Calculated properties

Crystal; Symmetry; Case; Method; Remark; Surface energy referenced to the bulk and molecular H2 [J m-2]
zincblende SiGe (110) surface; F-43m, no. 216; 9.8-Å-thick slab passivated with hydrogen; AM05; doubtful: it includes the strain energy of another functional's geometry; 0.223
3C-silicon carbide (110) surface; F-43m, no. 216; 15.4-Å-thick slab passivated with hydrogen; DFT (PBE); -; -0.176
silicon (001) surface; Ia-3, no. 206; 13.3-Å-thick slab passivated with hydrogen; PET-OMat-S (machine-learned potential); -; 0.025
SnSi2Ge3; P3m1; (11-20) surface, 8.1 Å film, hydrogen-capped; DFT (PBEsol); -; 0.232
germanium (111) surface; -; 16.4-Å-thick slab passivated with hydrogen; MACE-MPA-0 (machine-learned potential); -; 0.289
diamond (carbon); -; (110) slab, 12.6-Å-thick slab passivated with hydrogen; DFT (PBE); -; -0.807
SnGe (0001) surface; R-3m, no. 166; 14.4-Å-thick slab passivated with hydrogen; r2SCAN meta-GGA; doubtful: it includes the strain energy of another functional's geometry; 0.432
SnSiGe2 (11-20) surface; R3m, no. 160; 6.3-Å-thick slab passivated with hydrogen; PET-MAD-S 1.6 (machine-learned potential); -; 0.346
α-tin (110) surface; -; 14.1-Å-thick slab passivated with hydrogen; DFT (PBE); -; 0.477
SnSi3 (100) surface; P2/m, no. 10; 11.4-Å-thick slab passivated with hydrogen; DFT (PBEsol); -; 0.251
Si3Ge2Sn; P3m1; (11-20) surface, 6.0 Å film, hydrogen-capped; DFT-LDA; doubtful: it includes the strain energy of another functional's geometry; 0.063